Calculated properties

| crystal | symmetry | theory | absolute difference between majority- and minority-spin VBM energies [eV] | opposite-spin conduction band edge above the CBM [eV] |
|---|---|---|---|---|
| Ag1 Eu1 O12 P4 | No. 14 | r²SCAN | 0.10 | 4.04 |
| Rb3Sc2USe6 | C2/m | r2SCAN+rVV10 | 1.93 | 0.16 |
| K1 Na1 Pu1 Se3 | No. 11 | r2SCAN+rVV10 | 0.41 | 1.49 |
| Ba1 F6 Mo1 Na1 | No. 149 | r2SCAN+U | 3.18 | 0.23 |
| C16H34Cu2N8O2PtS4 | No. 2 | r2SCAN+rVV10 | 0.39 | 0.24 |
| Cr1 F6 Na1 Pb1 | No. 163 | r2SCAN+U | 1.06 | 0.81 |
| Tutton salt K2Ni(SO4)2·6H2O | - | r2SCAN+U | 0.28 | 0.59 |
| FrWF6 | C2/c | r2SCAN+U | 3.71 | 0.47 |
| Ba1 F7 Mo1 | No. 14 | r2SCAN+U | 0.56 | 0.55 |
| K3Sc3PaS8 | R-3m | r2SCAN+rVV10 | 2.15 | 0.08 |
| H2 I4 La1 Pu1 | No. 187 | r2SCAN+rVV10 | 1.28 | 1.49 |
| F5 O1 Os1 | No. 62 | r2SCAN+rVV10 | 2.04 | 0.02 |
| Ac2 K3 Pu1 S6 | No. 12 | r2SCAN+rVV10 | 1.51 | 0.70 |
| Gd2V2O7 | C2 | r2SCAN+U | 2.59 | 1.00 |
| SrPuCl4 | C2/c | r2SCAN+U | 3.88 | 0.81 |
| F8 Li2 Sr1 U1 | No. 82 | r2SCAN+U | 3.39 | 1.01 |
| Cl6 Cs2 Rb1 Ti1 | No. 12 | r2SCAN+U+rVV10 | 1.85 | 0.63 |
| Fe2 O6 Pa1 Ti1 | No. 1 | r2SCAN+U | 0.87 | 0.09 |
| Cl8 Na6 Ti1 | No. 166 | r2SCAN+U | 3.25 | 0.68 |
| I2 Rb5 Te2 | No. 64 | r2SCAN+rVV10 | 0.59 | 1.32 |
| Co4 Mg1 O28 P8 | No. 1 | r2SCAN+U | 0.10 | 1.15 |
| Ag2 Co1 S6 V2 | No. 12 | r²SCAN | 0.02 | 0.52 |
| Br3 F2 Pu2 | No. 12 | r2SCAN+U | 3.35 | 1.63 |
| Cr1 F6 In2 Rb1 | No. 58 | r2SCAN+U | 0.15 | 0.54 |